First-principles data

[rVV10] monoclinic Bi₅SbS₃Te₆ (Cm), free-standing 2D crystal, number of layers: 2 (remark: doubtful: the gap is so narrow that the bands may be inverted): hole mass (harmonic mean over directions) = 0.390 m_e
[r2SCAN meta-GGA] monoclinic KLi₂LuSb₂ (C2/m): hole mass (harmonic mean over directions) = 0.415 m_e
[rVV10] trigonal Y₂CI₂ (P3̄m1), free-standing 2D crystal, number of layers: 2: hole mass (harmonic mean over directions) = 0.361 m_e
[GGA-PBEsol] tetragonal Cs₂MgBr₂Cl₂ (I4/mmm): hole mass (harmonic mean over directions) = 1.760 m_e, shear modulus (Hill average) = 8.38 GPa, Young's modulus (Hill average) = 21.93 GPa, elastic constant C11 = 37.57 GPa, elastic constant C12 = 14.92 GPa, elastic constant C13 = 8.99 GPa
[r²SCAN+rVV10] monoclinic SrPb₂I₆ (C2/m): hole mass (harmonic mean over directions) = 1.423 m_e
[r2SCAN meta-GGA] orthorhombic In₂HfO₅ (Cmcm): hole mass (harmonic mean over directions) = 1.500 m_e
[HSE06 hybrid DFT] orthorhombic Ca₃HfTi₂Ir₃Ga₃ (Imm2): hole mass (harmonic mean over directions) = 0.768 m_e, shear modulus (Hill average) = 54.25 GPa, Young's modulus (Hill average) = 143.5 GPa, energy of mixing from CaTiIrGa and CaHfIrGa in the F-43m structure = 0.054 meV/atom, Poisson's ratio (Hill average) = 0.322, longitudinal speed of sound in a polycrystal = 4.630 km/s
[r²SCAN+rVV10] SnGeO3 (R-3), sheet, 2 layers: hole mass (harmonic mean over directions) = 1.898 m_e
[rVV10] PbAt2 (P63mc), sheet, 2 layers: hole mass (harmonic mean over directions) = 0.901 m_e
[DFT-LDA] monoclinic Rb₂CdZn₂S₄ (C2/m) (remark: doubtful): hole mass (harmonic mean over directions) = 0.918 m_e
[r2SCAN meta-GGA] trigonal CeTi₂O₆ (P3̄1m): hole mass (harmonic mean over directions) = 3.021 m_e
[GGA-PBEsol] rhombohedral SnGe₄S₄Te (R3m) (remark: doubtful: the gap is so narrow that the bands may be inverted): hole mass (harmonic mean over directions) = 0.257 m_e